First-principles data

We ran ωB97M-V/C-PCM//B3LYP-D4 on the cleavage of the Ti–O bond by aqueous Cl⁻ in the Ti(OH)3-OTi(OH)3 cluster model of TiO2 (3 additional explicit H₂O, etchant at 1 mol L⁻¹, path starting with binding of the new group at the metal center) (remark: this method missed its lab check; the metal has fewer neighbors than in many solids, so may react far more easily than its film; the metal may hold too few waters; ωB97M-V's barriers on metals are below measured ones; forms with a further bridge, which can be much lower, were left out) and found that its Gibbs energy barrier at 25 °C (largest rise from the reactants or any minimum reached first) is 64.5 kJ/mol and its log10 of the Eyring rate per bond in s⁻¹ (25 °C, 1 mol/L of etchant) is 1.5. We ran r2SCAN+rVV10 on interstitial Ti inside the layer of free-standing monolayer InSe (remark: such values missed their lab check) and found that its transition level above valence band (+2/+1) is 0.04 eV, its transition level below conduction band (+2/+1) is 2.03 eV and its transition level relative to the vacuum level (+2/+1) is -6.22 eV. When a surface Al atom (bonded to F and 3 O, and to C of the adsorbate; 1.5 Å below the adsorbate-free surface's top heavy atom) beside intact adsorbed GaMe3 on amorphous Al2O3 bearing 7.2 fluorine atoms per square nanometer (coverage 0.90 × 10¹⁴ cm⁻²) is calculated with HSE06 ΔSCF on r2SCAN+rVV10 geometries (remark: its lab check passed, but had no case like this; one small patch, and a learned potential made the glass; the surface is metastable, as it has a lower form; its calibration, in a metal, may not carry over; at best metastable, as a reacted form is lower; a bond of the surface opens), the core-level Al 2p3/2 binding energy (from the vacuum level of the adsorbate-free surface, calibrated to one measured line) is 81.93 eV. When the etch step (*Ge)3GeH + H2O(g) + H2O(g) → (*Ge)3Ge(OH) + H2(g) + H2O(g) (H2O replacing H, with a second H2O as the proton's relay) on Ge(111) with a monolayer of H (one on each outermost Ge atom) (1.25 nm² surface cell) is calculated with r2SCAN+rVV10 (remark: its k-points omit Γ, so the gap may be too wide), the lowest unoccupied level of the slab (after the step, with any gaseous product gone, relative to vacuum) is -3.27 eV. We ran HSE06 on wurtzite GaN with 50% Sc on the cation sublattice, the Sc atoms occupying only every other basal plane (supercell of Ga24Sc24N48, σij = 0 for all components) and found that its lattice constant a is 3.364 Å and its lattice constant c is 5.244 Å. We ran DD-r2SCAN on Ag incorporated on the Hf sublattice in monoclinic HfO2 in P2_1/c, No. 14 (total spin moment of 1 μB in the -2 charge state and 0 μB in the -3 charge state) (remark: such values missed their lab check) and found that its relaxation energy (charge -2, from the geometry of charge -3) is 1.14 eV, its Huang Rhys factor (charge -2, from the geometry of charge -3) is 45, its effective phonon energy (charge -2, along the -2/-3 configuration coordinate) is 20 meV, its relaxation energy (charge -3, from the geometry of charge -2) is 1.30 eV, its Huang Rhys factor (charge -3, from the geometry of charge -2) is 53 and its effective phonon energy (charge -3, along the -2/-3 configuration coordinate) is 20 meV. When P-for-Mo substitution at the CSL interface of tetragonal MoSi2(110) and WC-type TaN(0001) (Ta-terminated) (1 solute per 0.71 nm², 4:9 surface unit cell match, twist angle 0.1°, TaN strain 2.8% and 2.5%) is calculated with RPBE (remark: the same calculation in r2SCAN missed its lab check; an idealized interface, with no sites tried inside the TaN; the conductor would break within itself first), the Rice-Wang change in the work of separation per solute atom (negative if embrittling) (solute on the TaN fracture surface) is -3.00 eV. When TiO2 (anatase, 8 f.u. cell, 5 Sn in place of Ti) (P2, one SQS relaxed to σij = 0, ideal anatase frame with a ≤ b, single domain, 0 K, constant strain) is calculated with PBEsol (remark: the same calculation in r2SCAN+rVV10 missed its lab check), the mean static permittivity is 15.6, the static permittivity along a is 16.8, the static permittivity along b is 16.8 and the static permittivity along c is 13.1. When the reaction O-H* + Ru(tmm)(CO)3 → O-Ru(CO)3(tmm·H)* (Ru(tmm)(CO)3 = tricarbonyl(trimethylenemethane)ruthenium) at a full inhibitor layer of 1,2,4-triazole (bound by triazole + OH* → C2H2N3* + H2O; 3.4 per nm²) on amorphous SiO2 with 4.1 OH per nm² (1.45 nm² cell) is calculated with rev-vdW-DF2//r2SCAN+rVV10 (remark: not checked against measurements; an unconfirmed saddle; one patch of a glass that a learned potential made; the slab has a lower form), the transition-state energy (relative to the separated reactants) is 1.62 eV, the activation barrier (from the adsorbed state) is 2.13 eV and the shift of the transition-state energy by the inhibitor (inhibited less uninhibited surface, each at its best site) is 1.38 eV. We ran r2SCAN with semicore states on a Zn atom (bonded to 4 O at 1.85 to 2.07 Å) in glassy InGaZnO4 (defect-free, melt-quenched sample 4) (remark: such values missed their lab check; a learned potential made the glass) and found that its quadrupole coupling C_Q of ⁶⁷Zn is -28.5 MHz. When an intermediate of the gas-phase ligand exchange BF3 + AlCl3 → BClF2 + AlCl2F (singlet, with both the old and the new bonds) is calculated with PBE0-D3(BJ)//ωB97X-D3(BJ) (remark: not checked against measurements), the enthalpy at 298 K relative to the separated reactants is -37.7 kJ/mol. We ran LAK + Boltzmann transport with a constant relaxation time on Ta4N5 in I4/m, No. 87 (structure optimized with r2SCAN) (remark: the same calculation in r2SCAN missed its lab check on Hall coefficients for a constant mean free path; so anisotropic that a polycrystal's value can lie far from the mean) and found that its ordinary weak-field Hall coefficient at 295 K (negative if electron-like) (field along a) is -1.30 ×10⁻¹⁰ m³/C, its ordinary weak-field Hall coefficient at 295 K (negative if electron-like) (field along c) is -8.51 ×10⁻¹⁰ m³/C and its ordinary weak-field Hall coefficient at 295 K (negative if electron-like) (averaged over directions) is -3.70 ×10⁻¹⁰ m³/C. When an O atom (bonded to N) of intact adsorbed N2O on Ru(0001), with a quarter layer of O in hcp hollows (2×2) (coverage 0.99 per nm²) is calculated with PBEsol ΔSCF on r2SCAN+rVV10 geometries (remark: not checked against measurements; at best metastable, as a reacted form is lower), the core-level O 1s binding-energy shift (relative to O bonded to N in gaseous N2O, after adding the adsorbate-free surface's work function) is -3.13 eV. We ran ωB97M-V//ωB97X-D3(BJ) on gaseous Mo(NtBu)Me2⁻ (doublet, anion of: (tert-butylimido)dimethylmolybdenum) (remark: a ground state's spin is unsure) and found that its electronic energy of the quartet relative to the doublet is 0.05 eV. We ran RPBE-D3//r2SCAN+rVV10 on SiMe2(NMe2)2 adsorbed on bare Cu2O(111) (molecular adsorbate, areal density 0.81 nm⁻²) (remark: not checked against measurements; the surface is metastable, as it has a lower form) and found that its adsorption energy (negative if bound) is -2.07 eV. We ran RPBE on the Cu_Sc substitution at the CSL Σ3 (112)[1-10] symmetric tilt boundary in Al3Sc with the L1_2 structure (one segregated atom for every 1.64 nm² of boundary) (remark: not checked against measurements; the cut leaves faces that lie above the crystal's plain ones) and found that its Rice-Wang change in the work of separation per solute atom (negative if embrittling) (solute at its most stable site on either fracture surface) is -0.75 eV.